| formula | system | theory | remark | mean formation energy per adsorbate at 8.3 per nm², against N2(g) [eV] | mean formation energy per adsorbate at 11.6 per nm², against N2(g) [eV] | mean formation energy per adsorbate at 14.1 per nm², against N2(g) [eV] | mean formation energy per adsorbate at 17.5 per nm², against N2(g) [eV] | mean formation energy per adsorbate at 19.1 per nm², against N2(g) [eV] | mean formation energy per adsorbate at 20.0 per nm², against N2(g) [eV] |
|---|---|---|---|---|---|---|---|---|---|
| atomic N adlayer on Mo(111) | cell cross-section 1.2 nm^2 | RPBE//rev-vdW-DF2 | the surface itself rearranges | -1.04 | -0.84 | -0.70 | -0.49 | -0.40 | -0.34 |